Q: What does scalar-relativistic CCSD(T) give for an isolated Na⁰–I⁰ atom pair (lowest state found, E(AB) − E(A) − E(B)) (remark: not checked against measurements)?
A: The interaction energy (0.2 Å apart) is 10342.4 eV, the interaction energy (0.25 Å apart) is 6377.9 eV, the interaction energy (0.3 Å apart) is 4240.2 eV, the interaction energy (0.35 Å apart) is 2961.7 eV, the interaction energy (0.4 Å apart) is 2106.4 eV and the interaction energy (0.5 Å apart) is 1125.2 eV.

Q: What does r2SCAN give for an O atom (bonded to 2 In and 1 Ga; 2.83 Å from the defect) at an O vacancy (charge 0; the missing O was bonded to 1 In and 2 Ga; nearest metals Ga at 1.5 Å, Ga at 1.6 Å, In at 2.3 Å, In at 3.5 Å and Ga at 3.6 Å) in amorphous In-Ga-O with In:Ga = 1:1 (remark: not checked against measurements; a learned potential made the glass; includes a lasting rearrangement of the glass; with the core hole its sign may differ)?
A: The initial-state O 1s binding-energy shift (relative to its element's mean in the defect-free film) is -0.26 eV and the initial-state O 1s binding-energy shift (relative to the same atom without the defect) is -0.11 eV.

Q: What does a mean-field microkinetic model on r²SCAN+rVV10//rev-vdW-DF2 (worse than guessing on published processes) give for thermal ALD of Rh on Rh(111) from Rh(acetylacetonate)(CO)2, followed by N2O (doses: 10 Pa for 2 s then 100 Pa for 10 s, with 5 s purges, acac: acetylacetonate) (remark: this model missed its lab check; the model has no sink for the precursor's carbon, so any that stays limits growth; the slab's lower magnetic state isn't used; unlimited, CVD-like growth from an endless supply of gas, with solid C favoured)?
A: The net Rh growth per cycle (400 °C) is 20 atoms/nm².

Q: What does PBE0-D3(BJ) on r²SCAN+rVV10 geometries give for the reaction Si-H + HBr → Si-Br + H2 of one molecule with one Si-H bond in amorphous hydrogenated silicon carbonitride (a-SiCN:H) containing 39 at.% hydrogen (Si36N22C28H54 model) (at a representative 1.5 Å Si–H bond, with the attacked Si coordinated by 1 H, 1 N and 2 C, and the leaving H by 1 Si) (remark: barely checked against measurements; the glass is a bond-switching model; probably about 0.2 eV too low, to judge by coupled cluster on molecules)?
A: The transition-state energy (relative to the free gas and the empty glass) is 0.78 eV and the activation barrier (from the molecule's lowest state beside the bond) is 1.32 eV.

Q: What does r²SCAN ΔSCF on r²SCAN+rVV10 geometries give for a C atom (bonded to 2 H, C and Zn; one of 2 alike) of gaseous diethylzinc (ZnEt2) (isolated gas-phase molecule) (remark: its lab check passed, but lacked some of these elements)?
A: The core-level C 1s binding energy (from the vacuum level, calibrated to one measured line) is 289.46 eV, the core-level C 1s binding-energy shift (relative to C bonded to 4 H in gaseous CH4) is -1.39 eV, the initial-state part of the C 1s shift (relative to C bonded to 4 H in gaseous CH4) is -0.08 eV and the final-state (screening) part of the C 1s shift (relative to C bonded to 4 H in gaseous CH4) is -1.31 eV.

Task: estimate the transition-state theory on ωB97M-V//r²SCAN+rVV10 result for the reaction [C6H5N]H* + MoO2Cl2 → [C6H5N]MoO2Cl* + HCl at a full inhibitor layer of aniline (bound by aniline + OH* → C6H6N* + H2O; 3.4 per nm²) on amorphous SiO2 with 4.1 OH per nm² (1.45 nm² cell, gas at 10 Pa) (remark: not checked against measurements; one patch of a glass that a learned potential made; the slab has a lower form; with estimated vibrations).
Answer: log10 of the net rate per site in s⁻¹, ignoring competing reactions (250 °C) -11.8, log10 of the net rate per site in s⁻¹, ignoring competing reactions (400 °C) -9.2 and log10 of the net rate per site in s⁻¹, ignoring competing reactions (550 °C) -7.6

Q: What does RPBE//rev-vdW-DF2 give for vanadium trialuminide (110) [I4/mmm] (outer planes as cut: Al2/AlV/Al2/AlV at depths of 0.0/1.3/2.7/4.0 Å, axes: 3.8 × 3.8 × 8.3 Å) (remark: not checked against measurements)?
A: The work function is 3.84 eV.

Task: estimate the r2SCAN result for an In atom (with a share of the trapped electrons; neighbours O at 2.15, 2.18, 2.21 and 2.29 Å; nearest metal In at 3.12 Å; 3.82 Å from the defect) at interstitial H (charge -1; as a hydroxyl; nearest metals In at 2.6 Å, In at 2.6 Å, In at 3.2 Å, Ga at 3.2 Å and In at 3.3 Å) in amorphous In-Ga-O with In:Ga = 3:1 (remark: not checked against measurements; a learned potential made the glass; it may ionize in a larger cell; metals trap two of the electrons, and in HSE06 such forms are almost never as stable as charge +1; without the cell's charged background, about 0.2 eV higher per unit of positive charge; with the core hole its sign may differ).
Answer: initial-state In 1s binding-energy shift (relative to its element's mean in the defect-free film) 0.42 eV and initial-state In 1s binding-energy shift (relative to the same atom without the defect) 0.06 eV

Q: What does optB88-vdW//rev-vdW-DF2 give for the reaction Ti(HBr)(NH2)Br3* → Ti(NH2)Br3* + HBr* on N/Ti-terminated TiN(100) (remark: the same calculation in rev-vdW-DF2 missed its lab check; a bond is so stretched that an adsorbate may be little more than its pieces; freeing the products takes more than this barrier; only an estimate, as no saddle converged; a reactant or product has no intact minimum)?
A: The activation barrier from the adsorbed reactant is 0.05 eV.

Task: estimate the r²SCAN+rVV10 result for NH2 adsorbed on bare Cu(100) (coverage 0.99 per nm², intact).
Answer: net Bader charge on the adsorbate -0.45 e, work function change on adsorption -0.31 eV and magnitude of the adsorbate's Hirshfeld spin moment 0.00 μB

Task: estimate the r²SCAN ΔSCF result for the metal atom (of those within 4 Å) whose 1s level changes most at an O vacancy (charge +2) in amorphous InGaZnO_x (In/Ga/Zn molar ratio 1/4/1) (remark: not checked against measurements; a learned potential made the glass; some sites include a lasting rearrangement of the glass).
Answer: scatter (1σ) of the core-level Ga 2p binding-energy shift (over 6 sites where that is Ga) 0.29 eV

Task: estimate the r²SCAN ΔSCF result for a Zn atom (neighbours O at 1.87, 1.96, 2.05 and 2.08 Å; nearest metal Ga at 2.79 Å; 2.65 Å from the defect) at interstitial H (charge +1; as a hydroxyl; nearest metals Ga at 2.5 Å, Zn at 2.6 Å, Zn at 2.6 Å, Zn at 2.7 Å and Zn at 2.7 Å) in amorphous InGaZnO_x (In/Ga/Zn molar ratio 1/3/2) (remark: not checked against measurements; a learned potential made the glass; without the cell's charged background, about 0.2 eV higher per unit of positive charge).
Answer: core-level Zn 2p binding-energy shift (relative to its element's mean in the defect-free film) 0.32 eV

Q: What does r2SCAN give for a free-standing (110) nanofilm (thickness 1.35 nm) of wolfram [Im-3m] (6 monolayers) (remark: not checked against measurements)?
A: The excess energy over the bulk crystal (0 K) is 0.521 eV/atom and the excess energy per nominal surface area (0 K) is 3.52 J/m².

Task: estimate the r2SCAN result for an extra Cu atom in densified amorphous SiO2 (charge state +1, averaged over the lowest-energy site in each cell) (remark: this method missed its lab check; the glass is a bond-switching model).
Answer: distance from Cu to its nearest atom 1.91 Å

Task: estimate the optB88-vdW//rev-vdW-DF2 result for the reaction 3/2 RuSi(s) + SiH3Cl(g) → 3/4 Ru2Si3(s) + 1/4 SiCl4(g) + 3/2 H2(g) (remark: not checked against measurements).
Answer: electronic reaction energy -0.64 eV, reaction free energy with each gas at 1 bar (200 °C) -0.95 eV, reaction free energy with each gas at 1 bar (300 °C) -1.00 eV and reaction free energy with each gas at 1 bar (400 °C) -1.06 eV

Q: What does r2SCAN give for an O atom (bonded to 1 In and 2 Ga; 3.85 Å from the defect) at interstitial H (charge -1; as a hydroxyl; nearest metals Ga at 2.3 Å, In at 2.4 Å, Ga at 2.6 Å, Zn at 2.6 Å and In at 2.6 Å) in amorphous InGaZnO_x (In/Ga/Zn molar ratio 1/2/1) (remark: such values missed their lab check; a learned potential made the glass; metals trap two of the electrons, and in HSE06 such forms are almost never as stable as charge +1; includes a lasting rearrangement of the glass; the sign means little, as η is near 1)?
A: The quadrupole coupling C_Q of ¹⁷O is -5.14 MHz and the field-gradient asymmetry η is 0.95.